First-principles data

At the BEEF-vdW on rescaled rev-vdW-DF2 geometries level, the Al-terminated Al₃Ti(110) surface with one Al atom at 4.0 Å depth replaced by Zn (remark: the same calculation in rev-vdW-DF2 missed its lab check on pure metals) shows a substitution energy (Zn taken from solid Zn, Al returned to solid Al) of 0.59 eV.
At the r2SCAN+rVV10 on rescaled rev-vdW-DF2 geometries level, C in place of one N atom 4.3 Å below the TiN(100) surface (remark: the same calculation in rev-vdW-DF2 missed its lab check on pure metals) shows a substitution energy (C taken from gaseous CH4 minus 2 H2, N returned to gaseous NH3 minus 3/2 H2) of 1.93 eV.
At the RPBE on rescaled rev-vdW-DF2 geometries level, Hf in place of one Ru atom 4.2 Å below the Ru(0001) surface (remark: the same calculation in rev-vdW-DF2 missed its lab check on pure metals) shows a substitution energy (Hf taken from solid Hf, Ru returned to solid Ru) of -0.50 eV.
According to RPBE on rescaled rev-vdW-DF2 geometries, a substitutional N impurity at a lattice site 5.4 Å beneath the (100) surface of Cu (N moves off-site on relaxation) (remark: the same calculation in rev-vdW-DF2 missed its lab check on pure metals) has a substitution energy (N taken from gaseous NH3 minus 3/2 H2, Cu returned to solid Cu) of 3.77 eV.